Calculated properties

GGA-PBEsol gives neutral V_As (site 1 of 3) in Al6As5P in P-4m2 (48 atoms/cell) (remark: doubtful) a total magnetization of the cell of 1 μB.
r²SCAN predicts that neutral Li_i in F6FrOs in R-3 (24 atoms/cell) has a total magnetization of the cell of 8 μB and a largest single-site spin moment (m_max) of 2.143 μB.